According to HSE06@PBE, CaBe2As2 (calcium beryllium arsenide) (#164) (-2% uniaxial strain along [0001]) has a calculated band gap of 1.33 eV.

According to GGA-PBEsol, Fe3AlH (iron aluminum hydride) (#221) has a net magnetic moment of 1.22 μB per atom.

According to r²SCAN, high quartz (SiO2) (+2.4% biaxial strain in the (0001) plane) (remark: doubtful) has a hole mass (harmonic mean over directions) of 2.497 m_e.

At the GGA-PBE level, TiPdSi2 (titanium palladium silicide) (#26) (+2% biaxial strain in the (010) plane) shows a volume of 15.1 Å³ per atom.